Calculated properties

PBEsol on r2SCAN geometries gives slip along [010] on the (001) plane of PtGe [Pnma] (between atomic planes 1.07 Å apart, axes b < a < c) (remark: not checked against measurements) a unstable stacking fault energy (relaxed only along the normal) of 1369 mJ/m². r2SCAN+rVV10 gives the reaction O-H* + GeH4 → O-GeH3* + H2 on methylated amorphous SiO2 with 2.8 Si-CH3/nm² and 1.4 OH/nm² (model of SiOCH) (1.45 nm² cell) (remark: one patch of a glass that a learned potential made; the slab may have a lower form) a Bader charge of the reacting O atom at the transition state of -1.48 e and a Bader charge of the reacting Ge atom at the transition state of 1.56 e. LC-ωPBE-D3(BJ)/SMD//B3LYP-D4 gives the aqueous-phase attack of the NH2O⁻ ion that cleaves the Si–N bond of SiF3-NHSiH3 (a cluster representing silicon nitride) (3 further explicit waters, etchant at 1 mol/L, associative path) (remark: this method missed its lab check; no saddle was found, so a constrained structure stands in for it) a Gibbs energy of the sixth transition state relative to the separated reactants (Si-N breaks, 25 °C) of -68.3 kJ/mol. HSE06-D3(BJ)//r2SCAN+rVV10 gives the etch step *NH2 + *NH → *N + NH3(g) (NH3 forming from NH2 and a neighbouring NH; once the site has reacted with 3 HCl) on clean GaN(10-10) surface (0.99 nm² cell) a computed gap of the thin slab with its surface states (at the transition state) of 2.87 eV, a computed gap of the thin slab with its surface states (after the step, with any gaseous product gone) of 2.65 eV, a highest occupied level of the slab (after the step, with any gaseous product gone, relative to vacuum) of -7.85 eV and a lowest unoccupied level of the slab (after the step, with any gaseous product gone, relative to vacuum) of -5.20 eV. ωB97X-D3(BJ) predicts that gaseous PtCl(CO)2 (name: dicarbonylchloroplatinum) has a Hirshfeld charge on the Pt atom of 0.26 e, a Hirshfeld charge on the Cl atom of -0.32 e, a least positive Hirshfeld charge on one carbonyl ligand of 0.00 e, a most positive Hirshfeld charge on one carbonyl ligand of 0.06 e, a Hirshfeld spin population on the Pt atom of 0.64 and a Hirshfeld spin population on the Cl atom of 0.14. r2SCAN + T-matrix and Boltzmann transport gives Au on Si's site in 3C-SiC [F-43m] (neutral, 3 unpaired electrons, 1e20 defects/cm³) (remark: this method missed its lab check; leaves out scattering by the defect's spin or reorientation) a reduction of the lattice thermal conductivity at 300 K of 66 % and an added thermal resistivity at 300 K of 3.8 m K/kW. DD-PBE0 gives vacant O site in amorphous In–Zn oxide (In:Zn = 2:1) (mean over samples, Fermi level at the conduction band minimum, against ½O2) (remark: a learned potential made the glass; not checked against measurements) a lowest formation energy plus long-range migration barrier (charge +2) of 2.95 eV. r2SCAN+rVV10 predicts that one Kr atom in organosilicate glass (SiCOH) with 25% of the bridging O atoms replaced by CH2 (Si32C16O48H32 supercell) (at one cell's bottleneck, in a ring of 8 Si, 2 C and 6 O atoms, centred 1.7 Å from the nearest atom of the undisturbed glass, closest contact Kr to H 2.77 Å) (remark: the glass is a bond-switching model) has a length of the hop over the barrier of 7.6 Å, a largest net move of an atom of the glass in the hop over the barrier of 0.2 Å, a barrier of that single hop from its shallower side (at coarser settings) of 0.93 eV and a barrier of that single hop from its deeper side (at coarser settings) of 1.16 eV. r2SCAN on r2SCAN+rVV10 geometries predicts that reacted HCl (split into Cl (with no bond to the surface) and H (on O)) on hydroxylated α-Al2O3(0001) surface with 15.3 bridging OH groups per nm² (coverage 0.73 per nm²) (remark: other products may be lower) has a shift of the vacuum level by the adsorbate (relative to the adsorbate-free surface) of 1.08 eV. r2SCAN + a wind-force scattering model predicts that the migration of a lattice Si atom into a neighboring V_Si site in W5Si3 [I4/mcm] (3.79 Å jump with fractional vector 0.33, -0.17, -0.25, from the 4a Si site to the 8h Si site) (remark: this method missed its lab check; its sign is often wrong in transition metals) has an electron-wind coefficient K, the wind's effective charge times the resistivity (negative if pushed along the electron flow) (current along the jump) of 94 μΩ cm. r2SCAN-D4/SMD//B3LYP-D4 with no outer waters gives the aqueous equilibrium [Ce(H2O)9]⁴⁺ + NH3 ⇌ [Ce(NH3)(H2O)8]⁴⁺ + H2O (remark: the same calculation in ωB97M-V/SMD missed its lab check; the method's mean absolute error on like measurements is 8.8 log units) a log10 of the binding constant at 25 °C of 2.9. PBEsol ΔSCF on r2SCAN+rVV10 geometries gives an N atom (in C6H16NSi; bonded to 2 C and Si) of reacted SiH3(NiPr2) (split into C6H16NSi (on O) and H (on Mo)) on (110) surface of molybdenum with a 2×1 superstructure of oxygen in threefold hollows at half-monolayer coverage (coverage 0.89 per nm²) (remark: not checked against measurements; other products may be lower; the hole is probably overscreened in this small cell) a core-level N 1s binding-energy shift (relative to N bonded to 2 C and Si in gaseous SiH3(NiPr2), after adding the adsorbate-free surface's work function) of -0.19 eV. DFT (PBEsol) predicts that wurtzite ZnO with Be on 8.33% of the cation sites (stress-free, one quasi-random Zn44Be4O48 cell, lowest unconstrained path found for polarization reversal in 48 formula units) (remark: not checked against measurements) has a switching barrier of 55.7 meV per formula unit. a collision-limit estimate on ωB97M-V//PBE0-D3(BJ) gives the gas-phase reaction ZrCl3(NMe2) → ZrCl3 + NMe2 (remark: not checked against measurements) a log10 of an upper bound on the high-pressure rate constant in s⁻¹ (200 °C) of -22.0, a log10 of an upper bound on the high-pressure rate constant in s⁻¹ (300 °C) of -14.9 and a log10 of an upper bound on the high-pressure rate constant in s⁻¹ (400 °C) of -9.9. PBE0-D3(BJ)//ωB97X-D3(BJ) predicts that dissociative electron attachment to gas-phase (CF3)2CHOH yielding CF3CH(O)CF3⁻ + H (parent molecule: hexafluoroisopropanol) (remark: not checked against measurements) has a thermochemical threshold energy at 0 K of 1.29 eV. r2SCAN meta-GGA gives Hf2CuSi4 [Cmcm] (axes c < a < b) a lattice constant a of 3.662 Å, a lattice constant b of 32.514 Å and a lattice constant c of 3.650 Å.